Computed values

Formula & Space group & Theory & Lowest optical phonon at the zone centre (negative if imaginary) [cm⁻¹] & Mean lattice thermal conductivity at 300 K [W/(m K)] & Mean lattice thermal conductivity at 300 K with a single isotope of each element [W/(m K)] \\
\hline
BaAl2S2Se2 & Cccm & PET-OMAD-S (machine-learned potential) & 33.75 & 1.897 & 1.916 \\